First-principles data

Within r2SCAN + spin-orbit coupling, monoclinic CaHfGe<sub>2</sub>O<sub>7</sub> [C2, no. 5] is found to have a valence-band spin splitting Δ<sub>v</sub> of 0.00 meV and a conduction-band spin splitting of 0.00 meV.